When CuSbF₇ [Imma] is calculated with r2SCAN+U, the shortest Cu–F distance is 1.85 Å and the shortest Sb–F distance is 1.86 Å. We ran r²SCAN on GaNb₄B [P4/mcc] and found that its Vzz at the Nb nucleus is 4.30 ×10²¹ V/m², its asymmetry parameter of the electric field gradient at Nb is 0.63, its magnitude of the Nb quadrupole coupling constant is 33.2 MHz, its highest nuclear quadrupole resonance frequency of niobium is 5.36 MHz, its Vzz at the Ga nucleus is 5.80 ×10²¹ V/m² and its asymmetry parameter of the electric field gradient at Ga is 0.00. When Y5Ir2Ag2 [Cmce] is calculated with r²SCAN, the density of states at the Fermi level with spin-orbit coupling is 0.83 per eV per atom. We ran r²SCAN on NbSbO₄ [Cm] and found that its hole effective mass at 3° from the c axis is 0.93 mₑ, its b-axis hole mass mh,b is 3.9 mₑ and its effective mass of holes at 3° to the bc-plane normal is 17 mₑ. We ran r2SCAN+rVV10 on ScLiGeS₃ [P2₁/m] and found that its m*e (∥ layers) is 0.68 mₑ, its me* (DOS) is 2.2 mₑ, its effective density of states for electrons at T = 300 K is 8.2e+19 cm⁻³, its energy difference between the first and second conduction bands is 0.35 eV, its hole eff. mass is 1.5 mₑ and its in-plane effective mass of holes is 2.0 mₑ. When C₁₀H₂₁Cl₂N₃OPt [P-1] is calculated with r2SCAN + spin-orbit coupling, the valence-band spin splitting is 0.00 meV, the spin-splitting parameter α of the valence band is 0.00 eV Å, the CB spin splitting is 0.00 meV and the conduction band spin splitting parameter αc is 0.00 eV Å. We ran r2SCAN+rVV10 on TiSn(PO4)2 [P21/m] and found that its me* (DOS) is 10 mₑ, its effective density of states for electrons at T = 300 K is 7.9e+20 cm⁻³, its energy difference between the first and second conduction bands is 0.00 eV, its hole eff. mass is 4.1 mₑ, its density of states effective mass of holes is 6.3 mₑ and its effective density of states for holes at T = 300 K is 4e+20 cm⁻³. We ran r2SCAN shifted to the HSE06 gap on rubidium hexafluoroantimonate [R-3] and found that its lowest photon energy with direct absorption coefficient α_dir ≥ 1 μm⁻¹ is 8.07 eV, its theoretical excess of the optical onset over the energy gap is 0.31 eV, its lowest photon energy with direct absorption coefficient α_dir ≥ 10 μm⁻¹ is 8.43 eV, its α_dir(589 nm) is 0.00 per μm and its theoretical maximum power conversion efficiency of a 0.5 μm thick solar cell from direct absorption is 0.0 %.